Computed values

r2SCAN+U and HSE06 run on CoKO9P3 (space group P-6c2, #188) finished: highest longitudinal piezoelectric constant e = 0.05 C m⁻², largest longitudinal piezoelectric modulus d = 0.6 pC/N, max. piezo charge constant d (shear mode) = 1.2 pC/N, magnitude of the hydrostatic piezoelectric coefficient dh = 0.0 pC/N, maximum longitudinal g coefficient = 12.4 mV m/N, maximum thickness-mode electromechanical coupling coefficient k_t² = 0.0 %
r2SCAN+SOC run on BaGa2S6Si (space group P1, #1), holes in the valence band finished: highest power factor normalised by the relaxation time at 300 K = 20 ×10¹⁰ W/(m K² s), highest power factor normalised by the relaxation time at 600 K = 26 ×10¹⁰ W/(m K² s), highest power factor normalised by the relaxation time at 900 K = 28 ×10¹⁰ W/(m K² s)
DFT (r2SCAN) run on Cr3IrN (space group Pm-3m, #221) finished: magnetization M = 0.3 μB per atom
r2SCAN+U run on Sr7Mn4O15 (space group P21/c), at 300 K finished: intragrain lattice thermal conductivity along a for a grain size of 100 nm = 1.3 W/(m·K), phonon thermal conductivity in the b direction inside one 100 nm grain = 1.5 W/(m·K), intragrain lattice thermal conductivity along c for a grain size of 100 nm = 1.6 W/(m·K)